compound & space group & method & result & experimental value \\
\hline
L12 Pd$_{3}$Fe & - & r2SCAN & density of electronic states g(E) within roughly 0.4 eV on either side of the Fermi level 0.699 states/eV per atom; spin polarization ratio near the Fermi energy -46.40 %; highest spin magnetic moment among all atomic sites 3.579 μ_B & ordered moment 2.86 μB (for Fe, ordered alloy, neutron diffraction) \\
TeO2 & Ima2 & HSE06 & heat of formation -0.91 eV atom⁻¹ & TeO2 (P41212): formation enthalpy -77.1 kcal/mol (298 K) \\